Formula & Symmetry & Functional & Computed band gap [eV] \\
\hline
zinc aluminum rhenium nitride ZnAlReN$_4$ & I-4, tetragonal & HSE06 hybrid DFT & 2.31 \\